BaGaSiH [P3m1] (carriers: holes, per-atom: 0.05) was studied in DFT-r2SCAN, where its r2SCAN superconducting transition temperature at a doping of 0.05 holes per atom equals 2.7 K, its superconducting Tc from an anisotropic r2SCAN calculation at a hole concentration of 0.05 per atom equals 2.8 K, its e-ph coupling parameter for 0.05 doped holes per atom using the r²SCAN functional equals 0.51 and its logarithmic average phonon frequency ω_log at 0.05 holes per atom in r2SCAN equals 23.1 meV.